formula	system	functional	remark	result
Ga-doped 4H-SiC (P6₃mc, 0.781% of Si sites substituted, 3.8×10²⁰ cm⁻³)	periodic neutral impurity centers of 3m symmetry, hexagonal site with a first shell of 4 C, pristine r2SCAN lattice vectors, non-SOC calculation	r²SCAN	not checked against measurements; another form is close in energy, and other methods may prefer it	ΔE_V on doping (host-core aligned) 0.083 eV; unfolded spectral weight of the valence band maximum 73 %; projection of the VBM state onto Ga 3.6 %; doping-induced conduction band edge shift (aligned at the host cores) 0.024 eV; CBM spectral weight 98 %; gallium character of the conduction band edge 0.3 %
Sn-doped Si (Fd-3m, 9.2×10²⁰ cm⁻³, 1.85 at.% substitutional Sn)	without spin-orbit coupling, periodic arrangement of neutral dopant atoms, undoped bulk r2SCAN cell dimensions	HSE06 on r²SCAN geometries	not checked against measurements	ΔE_V on doping (host-core aligned) 0.066 eV; unfolded spectral weight of the valence band maximum 95 %; projection of the VBM state onto Sn 7.0 %; doping-induced conduction band edge shift (aligned at the host cores) 0.001 eV; CBM spectral weight 99 %; tin character of the conduction band edge 2.5 %